With transition-state theory on PBE0-D3(BJ) on r2SCAN+rVV10 geometries, we obtain for one H2O molecule in non-crystalline Si2N2O (remark: not checked against measurements; a learned potential made the glass; may hold only below about 10^2 Pa; for the intact gas, which may also react with the glass; uncertain by an order of magnitude or more; a real film may be far more permeable; in some cells the gas reacts beyond the saddle) a log10 of the permeability coefficient in mol/(m·s·Pa) at infinite dilution and 25 °C, median over 5 simulation cells of -62.8.
Calculations on one H2O molecule in amorphous SiO2 (at one cell's bottleneck, centred 1.96 Å from the nearest atom of the undisturbed glass, closest contact O to Si 2.01 Å) with transition-state theory on r2SCAN+rVV10 (remark: this method missed its lab check on average over such films; a learned potential made the glass; may hold only below about 10^5 Pa; what the saddle joins is unconfirmed; the barrier is only a lower bound for its path; uncertain by an order of magnitude or more; a real film may be far more permeable) yield a log₁₀[P/(mol m⁻¹ s⁻¹ Pa⁻¹)] (that cell, dilute gas, 25 °C) of -19.8.
With transition-state theory on r2SCAN+rVV10, we obtain for one Kr atom in amorphous SiOCN with 11% H (modelled as Si40O40N18C10H14) (at one cell's bottleneck, in a ring of 9 Si, 2 C, 4 N and 3 O atoms, centred 1.82 Å from the nearest atom of the undisturbed glass, closest contact Kr to H 2.44 Å) (remark: not checked against measurements; the glass is a bond-switching model; may hold only below about 10^4 Pa; uncertain by an order of magnitude or more; a real film may be far more permeable) a log₁₀[P/(mol m⁻¹ s⁻¹ Pa⁻¹)] (that cell, dilute gas, 25 °C) of -43.8.
With transition-state theory on r2SCAN+rVV10, we obtain for one NO molecule in phosphorus-doped oxide (PSG) with 1 P per 8 Si (Si32P4O74 cell) (remark: not checked against measurements; the glass is a bond-switching model; the search can miss sites where the gas takes an electron or reacts; uncertain by an order of magnitude or more; a real film may be far more permeable) a log10 of the permeability coefficient in mol/(m·s·Pa) at infinite dilution and 25 °C, median over 5 simulation cells of -25.3, a log10 of the permeability coefficient in mol/(m·s·Pa) at infinite dilution and 200 °C, median over 5 simulation cells of -21.6, a log10 of the permeability coefficient in mol/(m·s·Pa) at infinite dilution and 400 °C, median over 5 simulation cells of -19.8 and a log10 of the permeability coefficient in mol/(m·s·Pa) at infinite dilution and 900 °C, median over 5 simulation cells of -17.8.